At the TASK level, the (001) surface of TiTaSn in I4/mmm (7.3 Å film) shows a density of electronic states g(E) within roughly 0.2 eV on either side of the Fermi level of 0.633 states/eV per atom.
At the GGA-PBEsol level, Co4Pd3 in Immm shows a magnetic moment per atom of 1.14 μ_B/atom.
At the GGA-PBEsol level, Ge substituting for O (site 1 of 3) in Ta2O5 in Pmmn (10% Ge) (remark: doubtful) shows a total spin moment per cell of 0.000 μ_B.
According to HSE, the V_Zr⁰ defect in ZrMoO₄ in #65 (cell size N_atoms = 24) has a density of electronic states g(E) within roughly 0.4 eV on either side of the Fermi level of 0.022 states/eV per atom, a spin polarisation near the Fermi level of 99.58 %, a total spin moment per cell of 4 μ_B and a maximum spin magnetic moment on a single atom of 0.718 μ_B.
At the CHGNet 0.3.0 (machine-learned potential) level, Mg₂TiAu₃ in #123 shows an average volume per atom of 17.8 Å3/atom.
At the r²SCAN+rVV10+SOC level, the Geᵢ⁰ defect in BaGaGeH in #156 (vs. pure elements, 36 atoms/cell) (remark: doubtful: it includes the strain energy of another functional's geometry) shows a defect formation enthalpy ΔHf of 3.82 eV.
At the OFR2 level, Zr₁₅TaAu₄C₈As₄ in #156 shows a density of electronic states g(E) within roughly 0.4 eV on either side of the Fermi level of 0.524 states/eV per atom.
According to HSE, the (110) CaYCu₂Ga₄ surface in #38 (5.3 Å thick film) has a calculated energy gap of 0.00 eV.
At the HISS level, Zn substituting for Ge in V6SnGe in Pm-3 (1 in 4) shows a density of electronic states g(E) within roughly 0.4 eV on either side of the Fermi level of 0.690 states/eV per atom.
At the SevenNet-l3i5 (machine-learned potential) level, ZrIrAs in #44 shows a bulk modulus of 160 GPa.
According to r²SCAN, the (010) MgLa₂IrO₆ surface in #14 (8.4 Å thick film) has a maximum spin magnetic moment on a single atom of 0.507 μ_B.
At the GGA-PBEsol level, the V_Hg⁰ defect in AgHg₂GaSe₄ in #121 (vs. pure elements, 32 atoms/cell) (remark: doubtful) shows a defect formation enthalpy ΔHf of 1.73 eV.
At the DFT-LDA level, the (010) Na₂Cu₂CrTe₄ surface in #12 (5.9 Å thick film) shows a magnetic moment per atom of 0.37 μ_B/atom.
At the r²SCAN level, ScTiNi in Pnma shows an average volume per atom of 16.7 Å3/atom.
At the HSE level, the (112̄0) YScCSe surface in #160 (8.9 Å thick film) shows a surface formation energy of 1.33 J m-2.
At the r²SCAN level, ScCuSnSe₂Te in #63 (remark: doubtful: the average over energy may be far from the value at the Fermi level itself, and can even change the other way) shows a density of electronic states g(E) within roughly 0.4 eV on either side of the Fermi level of 0.077 states/eV per atom.
At the HSE level, a neutral O interstitial in Ta11Ru in C2/m (24-atom cell, Ta-rich) (remark: doubtful: it includes the strain energy of another functional's geometry) shows a defect formation enthalpy ΔHf of -3.91 eV.
At the HSE06+D3 level, a nanosheet of NbSe₂Cl₂ in #2 (2-layer slab) shows an electron band mass of 3.08 mₑ.
According to DFT-LDA, AgIn₄Bi in #6 (remark: doubtful: it includes the strain energy of another functional's geometry) has a ΔEf of 0.04 eV/atom.
According to HSE, a neutral In vacancy in BaAgInP2 in C2/m (30-atom cell, from the pure elements) (remark: doubtful: it includes the strain energy of another functional's geometry) has a defect formation enthalpy ΔHf of 2.82 eV.
At the HSE level, the Cd_Hg defect in HgZnS₂ in #26 (x_Cd = 12.5%) shows a lattice parameter a of 3.979 Å, a cell parameter along the b axis of 6.962 Å, a unit cell dimension c of 6.566 Å, an avg. dopant–NN distance (4 neighbors) of 2.539 Å and an atomic volume change ΔΩ/Ω0 of -0.097 %.
According to r²SCAN+D3(BJ)-ATM, the (101̄0) Sr₂Mg₆Zn₃ surface in #189 (14.7 Å thick film) (remark: doubtful: it includes the strain energy of another functional's geometry) has a surface formation energy of 0.77 J m-2.
According to SG4, the V_Ru⁰ defect in NbMo₂RuN₄ in #156 (vs. pure elements, 32 atoms/cell) has a defect formation enthalpy ΔHf of -2.07 eV.
According to EV93, BaCo₃NiO₈ in #166 has a maximum spin magnetic moment on a single atom of 0.298 μ_B.